Calculations on the calcium yttrium oxide Ca9Y2O12 in Cmcm with HSE06 (on a learned potential's structures, which DFT didn't relax again where its forces were small, with any size correction from that potential's own relaxations, and in HSE06's lattice) yield a HSE06 diffusion barrier for interstitial copper along the most favourable path of 1.01 eV.
With a search for hops corrected in HSE06 (with a learned potential, which alone relaxed some or all structures), we obtain for the rubidium tantalum vanadium oxide Rb6Ta5V5O28 in Pm (remark: here with no correction for the supercell's size) a HSE06 diffusion barrier for interstitial copper along the most favourable path of 2.53 eV.
Calculations on the barium rhodium oxide Ba3Rh2O9 in R-3c (ion: Cu, by: interstitial, directions: 1) with a search for hops corrected in HSE06 (with a learned potential, which alone relaxed some or all structures) yield a HSE06 diffusion barrier for interstitial copper along the most favourable path of 1.80 eV.
With a search for hops corrected in HSE06 (with a learned potential, which alone relaxed some or all structures), we obtain for the calcium magnesium vanadium oxide Ca5Mg4V6O24 in I4122 (ion: Cu, by: interstitial, directions: 1) a HSE06 diffusion barrier for interstitial copper along the most favourable path of 3.12 eV.
With HSE06 (on a learned potential's structures, which DFT didn't relax again where its forces were small, with any size correction from that potential's own relaxations, and in HSE06's lattice), we obtain for the gallium chromium vanadium oxide GaCrV2O6 in R3 (ion: Cu, by: interstitial, directions: 1) (remark: here with no correction for the supercell's size) a HSE06 diffusion barrier for interstitial copper along the most favourable path of 2.19 eV.
With a search for hops corrected in HSE06 (with a learned potential, which alone relaxed some or all structures), we obtain for the dysprosium platinum oxide Dy2Pt2O7 in Imma (remark: here with no correction for the supercell's size) a HSE06 diffusion barrier for interstitial copper along the most favourable path of 0.92 eV.
Calculations on the magnesium nickel platinum oxide MgNiPt3O8 in R-3m (ion: Cu, by: interstitial, directions: 1) with a search for hops corrected in HSE06 (with a learned potential, which alone relaxed some or all structures) yield a HSE06 diffusion barrier for interstitial copper along the most favourable path of 1.45 eV.
Calculations on the tin niobium oxide Sn7Nb12O44 in P-1 (ion: Cu, by: interstitial, directions: 1) with a search for hops corrected in HSE06 (with a learned potential, which alone relaxed some or all structures) yield a HSE06 diffusion barrier for interstitial copper along the most favourable path of 1.84 eV.
With HSE06 (on a learned potential's structures, which DFT didn't relax again where its forces were small, with any size correction from that potential's own relaxations, and in HSE06's lattice), we obtain for the tin vanadium oxide SnVO4 in Cmmm (remark: here with no correction for the supercell's size) a HSE06 diffusion barrier for interstitial copper along the most favourable path of 0.36 eV.
With a search for hops corrected in HSE06 (with a learned potential, which alone relaxed some or all structures), we obtain for Ni9V2O12 in C2/m (ion: Cu, by: interstitial, directions: 1) (remark: here with no correction for the supercell's size) a HSE06 diffusion barrier for interstitial copper along the most favourable path of 3.30 eV.
Calculations on the lithium scandium titanium nitride LiSc2Ti2N5 in C2 (ion: Cu, by: interstitial, directions: 1) with HSE06 (on a learned potential's structures, which DFT didn't relax again where its forces were small, with any size correction from that potential's own relaxations, and in HSE06's lattice) yield a HSE06 diffusion barrier for interstitial copper along the most favourable path of 2.98 eV.
Calculations on corundum (Al2O3) (ion: Cu, by: interstitial, directions: 1) with HSE06 (on a learned potential's structures, which DFT didn't relax again where its forces were small, with any size correction from that potential's own relaxations, and in HSE06's lattice) yield a HSE06 diffusion barrier for interstitial copper along the most favourable path of 1.88 eV.
With a search for hops corrected in HSE06 (with a learned potential, which alone relaxed some or all structures), we obtain for the calcium titanium tin oxide Ca4TiSn3O12 in R-3 (ion: Cu, by: interstitial, directions: 1) a HSE06 diffusion barrier for interstitial copper along the most favourable path of 2.18 eV.
Calculations on ferroelectric orthorhombic HfO2 (ion: Cu, by: interstitial, directions: 1) with a search for hops corrected in HSE06 (with a learned potential, which alone relaxed some or all structures) yield a HSE06 diffusion barrier for interstitial copper along the most favourable path of 1.19 eV.
With a search for hops corrected in HSE06 (with a learned potential, which alone relaxed some or all structures), we obtain for pyrochlore Mn2Dy2O7 (ion: Cu, by: interstitial, directions: 1) a HSE06 diffusion barrier for interstitial copper along the most favourable path of 1.99 eV.
Calculations on the calcium scandium oxide Ca3Sc4O9 in C2/m (ion: Cu, by: interstitial, directions: 1) with a search for hops corrected in HSE06 (with a learned potential, which alone relaxed some or all structures) yield a HSE06 diffusion barrier for interstitial copper along the most favourable path of 1.76 eV.
Calculations on the nickel iron oxide Ni11Fe2O14 in P-1 (ion: Cu, by: interstitial, directions: 1) with HSE06 (on a learned potential's structures, which DFT didn't relax again where its forces were small, with any size correction from that potential's own relaxations, and in HSE06's lattice) yield a HSE06 diffusion barrier for interstitial copper along the most favourable path of 4.83 eV.
With HSE06 (on a learned potential's structures, which DFT didn't relax again where its forces were small, with any size correction from that potential's own relaxations, and in HSE06's lattice), we obtain for Mn2Sr2O4Se in Pnma a HSE06 diffusion barrier for interstitial copper along the most favourable path of 0.66 eV.
Calculations on the calcium hafnium oxide Ca2HfO4 in Pbam (ion: Cu, by: interstitial, directions: 1) with HSE06 (on a learned potential's structures, which DFT didn't relax again where its forces were small, with any size correction from that potential's own relaxations, and in HSE06's lattice) yield a HSE06 diffusion barrier for interstitial copper along the most favourable path of 0.16 eV.
Calculations on the lanthanum tungsten oxide La2W3O12 in P-421m with HSE06 (on a learned potential's structures, which DFT didn't relax again where its forces were small, with any size correction from that potential's own relaxations, and in HSE06's lattice) (remark: here with no correction for the supercell's size) yield a HSE06 diffusion barrier for interstitial copper along the most favourable path of 0.69 eV.
Calculations on the barium beryllium oxide BaBe3O4 in P6322 (ion: Cu, by: interstitial, directions: 1) with a search for hops corrected in HSE06 (with a learned potential, which alone relaxed some or all structures) yield a HSE06 diffusion barrier for interstitial copper along the most favourable path of 1.42 eV.
Calculations on RbAlGeO4 in P31c (ion: Cu, by: interstitial, directions: 1) with a search for hops corrected in HSE06 (with a learned potential, which alone relaxed some or all structures) (remark: here with no correction for the supercell's size) yield a HSE06 diffusion barrier for interstitial copper along the most favourable path of 1.02 eV.
Calculations on La2Ca3Si4B4O20 in P-1 (ion: Cu, by: interstitial, directions: 1) with HSE06 (on a learned potential's structures, which DFT didn't relax again where its forces were small, with any size correction from that potential's own relaxations, and in HSE06's lattice) yield a HSE06 diffusion barrier for interstitial copper along the most favourable path of 2.18 eV.
Calculations on SiC in P-6m2 (ion: Cu, by: interstitial, directions: 1) with HSE06 (on a learned potential's structures, which DFT didn't relax again where its forces were small, with any size correction from that potential's own relaxations, and in HSE06's lattice) yield a HSE06 diffusion barrier for interstitial copper along the most favourable path of 0.99 eV.
With HSE06 (on a learned potential's structures, which DFT didn't relax again where its forces were small, with any size correction from that potential's own relaxations, and in HSE06's lattice), we obtain for La2GaAlO6 in R-3 (ion: Cu, by: interstitial, directions: 1) a HSE06 diffusion barrier for interstitial copper along the most favourable path of 0.74 eV.
With a search for hops corrected in HSE06 (with a learned potential, which alone relaxed some or all structures), we obtain for rhombohedral perovskite AlBiO3 (ion: Cu, by: interstitial, directions: 1) a HSE06 diffusion barrier for interstitial copper along the most favourable path of 1.32 eV.
With a search for hops corrected in HSE06 (with a learned potential, which alone relaxed some or all structures), we obtain for the lutetium magnesium oxide Lu2Mg3O6 in R3m a HSE06 diffusion barrier for interstitial copper along the most favourable path of 0.28 eV.
With a search for hops corrected in HSE06 (with a learned potential, which alone relaxed some or all structures), we obtain for the gadolinium aluminum hafnium oxide Gd12Al16Hf3O48 in R-3 (ion: Cu, by: interstitial, directions: 1) a HSE06 diffusion barrier for interstitial copper along the most favourable path of 4.83 eV.
With HSE06 (on a learned potential's structures, which DFT didn't relax again where its forces were small, with any size correction from that potential's own relaxations, and in HSE06's lattice), we obtain for Mg2Ge3O8 in P4332 (ion: Cu, by: interstitial, directions: 1) a HSE06 diffusion barrier for interstitial copper along the most favourable path of 3.18 eV.
Calculations on the calcium lutetium oxide Ca5Lu2O8 in Immm (ion: Cu, by: interstitial, directions: 1) with a search for hops corrected in HSE06 (with a learned potential, which alone relaxed some or all structures) (remark: here with no correction for the supercell's size) yield a HSE06 diffusion barrier for interstitial copper along the most favourable path of 2.52 eV.
With a search for hops corrected in HSE06 (with a learned potential, which alone relaxed some or all structures), we obtain for the calcium yttrium oxide Ca6Y2O9 in P-31m (ion: Cu, by: interstitial, directions: 1) a HSE06 diffusion barrier for interstitial copper along the most favourable path of 3.49 eV.
Calculations on HfBaNaSbO6 in F-43m (ion: Cu, by: interstitial, directions: 1) with HSE06 (on a learned potential's structures, which DFT didn't relax again where its forces were small, with any size correction from that potential's own relaxations, and in HSE06's lattice) yield a HSE06 diffusion barrier for interstitial copper along the most favourable path of 2.87 eV.